Pt2Co2GeSi3 (space group Pm), +1.8% shear strain between [001] and [010] by r²SCAN+rVV10 => density of states within about 0.2 eV of the Fermi level 0.201 states/eV per atom
CrTeO6 (space group P4/mmm) by DFT (PBEsol) => density of states within about 0.2 eV of the Fermi level 0.291 states/eV per atom